First-principles data

- AgMn2FeSe4 (I-42m): DFT-r2SCAN cell volume per atom 24.2 Å³ per atom
- La2CdAl3 (P6/mmm): DFT-r2SCAN cell volume per atom 25.4 Å³ per atom
- LiIO4 (lithium periodate) (P21/c): rev-vdW-DF2 cell volume per atom 11.3 Å³ per atom
- NiTeSe (C2/m): DFT-r2SCAN cell volume per atom 20.9 Å³ per atom
- Ra2CrWO6 (I4/mmm): r2SCAN+U+rVV10 cell volume per atom 14.1 Å³ per atom
- Y3ScO6 (R-3): r2SCANh cell volume per atom 14.0 Å³ per atom
- Ba6Zn5Ga5Si2 (P-6m2): DFT-r2SCAN cell volume per atom 28.0 Å³ per atom
- CsYb2I5 (I4/mcm): r2SCAN+rVV10 cell volume per atom 38.0 Å³ per atom
- KNaS (P-43m): r2SCAN+rVV10 cell volume per atom 27.8 Å³ per atom
- K2Na2SiSe4 (P-4): r2SCAN+rVV10 cell volume per atom 28.4 Å³ per atom
- Li6MgSn2 (P-3m1): DFT-r2SCAN cell volume per atom 17.9 Å³ per atom
- PtBr2 (Pnnm): r2SCAN+rVV10 cell volume per atom 26.3 Å³ per atom